First-principles data

Within DFT-PBEsol, HgCsFCl₂(010) (No. 11) (6.7 Å film) is found to have an avg. NN distance r_NN of 2.411 angstrom, a film thickness (nucleus to nucleus) of 4.914 angstrom and a minimum nearest-neighbour distance of 2.064 angstrom. Within DFT-PBEsol, a (101)-oriented slab of In₂Pd₄La (about 9 Å thick (on the ordered crystal's own axes), with Cd for the outermost In) is found to have an avg. NN distance r_NN of 2.738 angstrom, a thickness excluding van der Waals radii of 6.831 angstrom and a nearest-neighbor distance between a substituted site and the rest of the film of 2.761 angstrom. Within DFT (r2SCAN), Sr₆Sb₃O₂(101) (No. 139) (14.6 Å film) is found to have an avg. NN distance r_NN of 2.714 angstrom, a film thickness (nucleus to nucleus) of 13.85 angstrom and a minimum nearest-neighbour distance of 2.359 angstrom. Rb₂TeCl₆(101) (No. 87) (5.9 Å film) was studied in hybrid DFT (HSE06), where its avg. NN distance r_NN equals 2.738 angstrom, its film thickness (nucleus to nucleus) equals 2.907 angstrom and its minimum nearest-neighbour distance equals 2.540 angstrom. Al₃InP₂As₂(112̄0) (No. 160) (6.0 Å film) was studied in hybrid DFT (HSE06), where its avg. NN distance r_NN equals 2.387 angstrom, its film thickness (nucleus to nucleus) equals 4.634 angstrom and its minimum nearest-neighbour distance equals 2.315 angstrom. Within DFT (r2SCAN), Al₃Au₂Ba(110) (No. 12) (4.2 Å film) is found to have an avg. NN distance r_NN of 2.618 angstrom, a film thickness (nucleus to nucleus) of 3.466 angstrom and a minimum nearest-neighbour distance of 2.468 angstrom. Within hybrid DFT (HSE06), Cu₂CaGeSe₄(100) (No. 121) (15.2 Å film) is found to have an avg. NN distance r_NN of 2.432 angstrom, a film thickness (nucleus to nucleus) of 15.10 angstrom and a minimum nearest-neighbour distance of 2.335 angstrom. Ir₂V(001) (No. 141) (17.3 Å film) was studied in DFT (r2SCAN), where its avg. NN distance r_NN equals 2.655 angstrom, its film thickness (nucleus to nucleus) equals 15.33 angstrom and its minimum nearest-neighbour distance equals 2.627 angstrom. Within hybrid DFT (HSE06), WLiRbO₄(100) (No. 82) (8.6 Å film) is found to have an avg. NN distance r_NN of 1.933 angstrom, a film thickness (nucleus to nucleus) of 8.267 angstrom and a minimum nearest-neighbour distance of 1.745 angstrom. Ga₂Te₅(101) (No. 87) (5.1 Å film) was studied in hybrid DFT (HSE06), where its avg. NN distance r_NN equals 2.677 angstrom, its film thickness (nucleus to nucleus) equals 3.580 angstrom and its minimum nearest-neighbour distance equals 2.612 angstrom. Co₃Hf₂Ge(101̄0) (No. 194) (12.9 Å film) was studied in DFT (r2SCAN), where its avg. NN distance r_NN equals 2.500 angstrom, its film thickness (nucleus to nucleus) equals 11.60 angstrom and its minimum nearest-neighbour distance equals 2.293 angstrom. The (010) surface of CoCu3 (C2/m) (3.7 Å film) was studied in DFT (r2SCAN), where its avg. NN distance r_NN equals 2.408 angstrom, its film thickness (nucleus to nucleus) equals 2.415 angstrom and its minimum nearest-neighbour distance equals 2.248 angstrom. The (110) surface of CsLiSeO4 (F-43m) (14.4 Å film) was studied in hybrid DFT (HSE06), where its avg. NN distance r_NN equals 1.879 angstrom, its film thickness (nucleus to nucleus) equals 13.32 angstrom and its minimum nearest-neighbour distance equals 1.615 angstrom. Within DFT (r2SCAN), Mo₂La₂C₃(010) (No. 12) (5.1 Å film) is found to have an avg. NN distance r_NN of 2.146 angstrom, a film thickness (nucleus to nucleus) of 3.617 angstrom and a minimum nearest-neighbour distance of 1.988 angstrom. Within DFT-PBEsol, PdFeYSi₂(100) (No. 119) (7.9 Å film) is found to have an avg. NN distance r_NN of 2.438 angstrom, a film thickness (nucleus to nucleus) of 6.173 angstrom and a minimum nearest-neighbour distance of 2.273 angstrom. CuUSb₂(101) (No. 129) (3.9 Å film) was studied in DFT-PBEsol, where its avg. NN distance r_NN equals 2.742 angstrom, its film thickness (nucleus to nucleus) equals 3.383 angstrom and its minimum nearest-neighbour distance equals 2.580 angstrom. A sheet of Sn2Se3S was studied in DFT (r2SCAN), where its avg. NN distance r_NN equals 2.662 angstrom, its thickness excluding van der Waals radii equals 3.181 angstrom, its lattice parameter a equals 7.587 angstrom, its mean S–neighbor distance (3 nearest neighbors) equals 2.606 angstrom and its mean Se–neighbor distance (3 nearest neighbors) equals 2.707 angstrom. Within DFT (r2SCAN), the (110) surface of ScHfRhZn (P4mm) (9.1 Å film) is found to have an avg. NN distance r_NN of 2.718 angstrom, a film thickness (nucleus to nucleus) of 7.111 angstrom and a minimum nearest-neighbour distance of 2.604 angstrom. The (010) surface of Cu2V2O7 (Fdd2) (5.1 Å film) was studied in hybrid DFT (HSE06) (remark: not the ground state), where its avg. NN distance r_NN equals 1.714 angstrom, its film thickness (nucleus to nucleus) equals 4.127 angstrom and its minimum nearest-neighbour distance equals 1.671 angstrom. The (100) surface of NaBTiO4 (I-4) (12.3 Å film) was studied in DFT (r2SCAN), where its avg. NN distance r_NN equals 1.633 angstrom, its film thickness (nucleus to nucleus) equals 11.39 angstrom and its minimum nearest-neighbour distance equals 1.324 angstrom. A (101̄0)-oriented slab of AgAu₅ (about 9 Å thick ({11-20} on the underlying hexagonal axes), with Mg for the outermost Au) was studied in DFT-PBEsol, where its avg. NN distance r_NN equals 2.714 angstrom, its thickness excluding van der Waals radii equals 6.993 angstrom and its nearest-neighbor distance between a substituted site and the rest of the film equals 2.659 angstrom. Within hybrid DFT (HSE06), scheelite-type VScO₄(101) (No. 88) (8.8 Å film) is found to have an avg. NN distance r_NN of 1.760 angstrom, a film thickness (nucleus to nucleus) of 8.071 angstrom and a minimum nearest-neighbour distance of 1.657 angstrom. Within DFT (r2SCAN), CuZr₈(001) (No. 139) (6.3 Å film) is found to have an avg. NN distance r_NN of 2.945 angstrom, a film thickness (nucleus to nucleus) of 4.293 angstrom and a minimum nearest-neighbour distance of 2.840 angstrom. AgAuScY(110) (No. 99) (7.3 Å film) was studied in DFT (r2SCAN), where its avg. NN distance r_NN equals 2.874 angstrom, its film thickness (nucleus to nucleus) equals 5.131 angstrom and its minimum nearest-neighbour distance equals 2.792 angstrom.